{"compound": "beta-SiC", "system": "Mo_Si, 3C polytype, charge 0, spin 1, about Td symmetry, nucleus: C with 4 Si at 1.88 to 1.89 Å, 4.78 Å from the atom with the most spin, mean of 12 alike", "method": "DD-PBE0 on HSE06 geometries", "isotropic ¹³C hyperfine coupling constant [MHz]": 2.09, "axial component b of the carbon-13 hyperfine tensor (A∥ = a + 2b) [MHz]": 0.26, "spin density integrated over the atom's Voronoi cell [electrons]": 0.003}
{"compound": "C", "space_group": "Fd-3m", "system": "Nb on C's site, charge 0, spin 1/2, about D2d symmetry, nucleus: C with 4 C at 1.54 to 1.56 Å, 2.95 Å from the atom with the most spin, mean of 8 alike", "method": "DFT-HSE06", "isotropic ¹³C hyperfine coupling constant [MHz]": 2.30, "axial component b of the carbon-13 hyperfine tensor (A∥ = a + 2b) [MHz]": 0.69, "spin density integrated over the atom's Voronoi cell [electrons]": 0.004}